Q: What does PBE give for a substitutional phosphorus impurity at the tellurium site (P<sub>Te</sub>) in Rb<sub>2</sub>NiTe<sub>2</sub> (C2/m, No. 12) (on 1 of 14 sublattice sites)?
A: The total spin magnetic moment of the cell is 1 Bohr magnetons and the largest single-site spin moment (m<sub>max</sub>) is 0.272 Bohr magnetons.

Q: What does PBE give for a (11-20)-oriented surface of ordered Mg<sub>0.5</sub>Zn<sub>0.5</sub>O (P3m1, No. 156) (8.2 Å slab)?
A: The EA is 3.7 eV.

Q: What does PBEsol give for Sb4SeTe5 (Cm)?
A: The a-axis length is 19.94 Å, the lattice parameter b is 4.229 Å, the c lattice constant is 7.326 Å, the crystal density is 6.521 g/cm3, the ⟨d<sub>NN</sub>⟩ is 2.961 Å and the β angle of the conventional unit cell is 97.07 deg.

Task: estimate the PET-OMat-S (machine-learned potential) result for MoWO6 (P-1).
Answer: atomic volume 14 Å^3/atom

Task: estimate the PBEsol result for a neutral palladium-site vacancy (V<sub>Pd</sub>) in sudburyite (palladium antimonide) (P6<sub>3</sub>/mmc, No. 194) (supercell of 32 atoms).
Answer: density of states within about 0.4 eV of the Fermi energy 0.464 states/eV per atom

Q: What does HSE06 give for Nb substituting for Ta in a sheet of TaIrTe4 (16.7% Nb) (remark: doubtful: the k-mesh, or the interpolation on it, may be too coarse)?
A: The ionization potential (IP) is 4.6 eV.

Task: estimate the PBEsol result for a (10-10)-oriented surface of hcp palladium (18.8 Å slab).
Answer: work function φ 5.3 eV
Experimentally, Pd (Fm-3m) has a work function of 4.98 eV (mean value over faces).

Q: What does PET-MAD-S 1.6 (machine-learned potential) give for a neutral Al-on-Ga antisite defect in ordered Al0.25In0.25Ga0.5P (I-42m) (32-atom supercell, elemental reference states)?
A: The defect formation energy is -0.5 eV.

Q: What does PBEsol give for GaVC2 (P3m1)?
A: The a-axis length is 3.394 Å, the c lattice constant is 9.452 Å, the crystal density is 5.096 g/cm3, the ⟨d<sub>NN</sub>⟩ is 1.948 Å and the shortest nearest-neighbor distance is 1.877 Å.

Q: What does PBE+D3(BJ) give for an ultrathin sheet of MoSTe (P-3m1, No. 164) (5L) (remark: doubtful)?
A: The ionization potential (IP) is 3.6 eV.

Q: What does r2SCAN give for ScIn<sub>3</sub>O<sub>6</sub> (Pc, No. 7)?
A: The In–neighbour distance averaged over the 6 closest atoms is 2.203 Å and the Sc–neighbour distance averaged over the 6 closest atoms is 2.143 Å.

Q: What does PET-OMat-S (machine-learned potential) give for a substitutional titanium impurity at the zirconium site (Ti<sub>Zr</sub>) in cubic cesium zirconium iodide (on 1 of 4 sublattice sites)?
A: The energy of substitution is 1.2 eV.